formula & space group & case & functional & result & measured \\
\hline
orthorhombic CmPtAl & Pnma & - & DFT (PBE) & density 12.70 g/cm³; cohesive energy 5.07 eV/atom; states at Fermi level 0.62 per eV per atom & - \\
CsNiO2 & Cmce & - & r2SCAN meta-GGA & density 4.94 g/cm³; energy above competing phases 70 meV/atom; cohesive energy 4.01 eV/atom & - \\
hexagonal ScIrSi & P6̄2m & - & r2SCAN meta-GGA & density 9.39 g/cm³; energy above competing phases 50 meV/atom; cohesive energy 6.46 eV/atom; states at Fermi level 0.26 per eV per atom & - \\
hexagonal Laves phase VBe₂ & - & - & r2SCAN meta-GGA & density 3.94 g/cm³; energy above competing phases -49 meV/atom; cohesive energy 4.34 eV/atom; states at Fermi level 0.53 per eV per atom & density = 3.8 g/cm³ (specific gravity) \\
trigonal KMg₂Sb₂ & P3̄m1 & spin-restricted & r2SCAN meta-GGA & density 3.34 g/cm³; cohesive energy 2.39 eV/atom; states at Fermi level 0.76 per eV per atom & - \\
monoclinic Rb₃TaMn₂As₄ & Cm & - & r²SCAN+rVV10 & density 4.84 g/cm³; cohesive energy 3.55 eV/atom & - \\
LiCrO2 & C2/m & - & r²SCAN+U & density 4.44 g/cm³; energy above competing phases 52 meV/atom & - \\
tetragonal SrPtSbF & P4/nmm & - & r2SCAN meta-GGA & density 8.34 g/cm³; energy above competing phases 106 meV/atom; cohesive energy 4.74 eV/atom; states at Fermi level 0.39 per eV per atom & - \\